formula & symmetry & system & theory & result \\
\hline
VCuAl & P4/nmm, #129 & - & r2SCAN+SOC & density of electronic states g(E) within roughly 0.4 eV on either side of the Fermi level 0.539 states/eV per atom \\
Mg3Rh2PdIn3 & P-62m & - & HSE & density of electronic states g(E) within roughly 0.4 eV on either side of the Fermi level 0.352 states/eV per atom \\
Ta$_{3}$AlC$_{2}$ MAX phase & - & Hg replacing Al, Hg doping level: 25% & r²SCAN & density of electronic states g(E) within roughly 0.4 eV on either side of the Fermi level 0.284 states/eV per atom \\
HfCo$_{2}$NiSi$_{5}$ & P3m1, #156 & Ge replacing Si (site 5 of 5), substituted fraction x = 1/20 & r²SCAN & density of electronic states g(E) within roughly 0.4 eV on either side of the Fermi level 0.350 states/eV per atom \\
Pt2NiCuAl6 & Cm & Mn substituting for Pt (next to 8 Al, 2 Cu and 1 Pt), 1 in 6 & HISS & density of electronic states g(E) within roughly 0.4 eV on either side of the Fermi level 0.192 states/eV per atom \\
Ti4CoAg & P4/mmm & neutral Ag vacancy, 24-atom cell & r²SCAN & density of electronic states g(E) within roughly 0.4 eV on either side of the Fermi level 0.676 states/eV per atom; spin polarization near the Fermi level 7.88 %; net spin magnetisation per cell 2.423 μB; maximum local spin moment 1.194 μB \\
AgTlRhF6 & P312 & neutral Cu interstitial, 27-atom cell & GGA-PBEsol & density of electronic states g(E) within roughly 0.4 eV on either side of the Fermi level 0.668 states/eV per atom; spin polarization near the Fermi level -21.44 %; net spin magnetisation per cell 1.945 μB; maximum local spin moment 0.578 μB \\
BaPtBiO$_{6}$ & P312, #149 & neutral O interstitial, 27 atoms per supercell & r²SCAN & density of electronic states g(E) within roughly 0.4 eV on either side of the Fermi level 0.574 states/eV per atom \\